Crystal & Case & Theory & Remark & Result \\
\hline
Cr (110) on CaWO$_4$ (112) & - & r²SCAN+rVV10 with HSE06 band edges & - & E$_c$ − E$_F$ at the interface 0.78 eV \\
hexagonal PtSn (10-10) on orthorhombic BaTiO$_3$ (010) & - & r²SCAN+rVV10 with HSE06 band edges & this method failed a lab check: a barrier's change between two metals on one substrate & E$_c$ − E$_F$ at the interface 0.14 eV; E$_F$ − E$_v$ at the interface 3.37 eV \\
P21/m ZrTe3(001) on F-43m CdTe(110) & - & r²SCAN+rVV10 with HSE06 band edges & this method failed a lab check: a barrier's change between two metals on one substrate & E$_c$ − E$_F$ at the interface 0.78 eV; E$_F$ − E$_v$ at the interface 0.51 eV \\
film of Nb$_3$Ge on 3C-SiC (110) & - & r²SCAN with HSE06 band edges & this method failed its lab check & E$_c$ − E$_F$ at the interface 0.30 eV; E$_F$ − E$_v$ at the interface 1.92 eV \\
film of Nb$_3$In on AlGaN$_2$ (10-10) & - & r²SCAN with HSE06 band edges & this method failed its lab check & E$_c$ − E$_F$ at the interface 1.85 eV; E$_F$ − E$_v$ at the interface 2.33 eV \\
Pd (111) on BeAl$_2$O$_4$ (101) & - & r²SCAN+rVV10 with HSE06 band edges & - & E$_c$ − E$_F$ at the interface 5.12 eV \\
Ga_Si at the WSi$_2$(110)/Si(001) interface & 1.12×10¹⁴ cm⁻² & r²SCAN & an idealized interface; this method failed its lab check & electron Schottky barrier height 0.55 eV; Φ$_{Bp}$ 0.23 eV \\
film of PdGe on GaN (000-1) & - & r²SCAN with HSE06 band edges & this method failed its lab check & E$_c$ − E$_F$ at the interface 1.21 eV; E$_F$ − E$_v$ at the interface 1.95 eV \\